Compound & Symmetry & Method & Δn & Refractive index \\
\hline
MgVO2 & R-3m & HSE06, on the structure from r2SCAN+U, of the electrons alone, at long wavelengths & 0.162 & 2.028 \\
Hf7TiO16 & P1 & r2SCANh, of the electrons alone, at long wavelengths & 0.058 & 2.165 \\
pyrochlore Lu2Ti2O7 & Fd-3m & HSE06, of the electrons alone, at long wavelengths & 0.000 & 2.214 \\
K$_{3}$NbO(AsO$_{4}$)$_{2}$ & Pnma & r2SCANh, of the electrons alone, at long wavelengths & 0.056 & 1.678 \\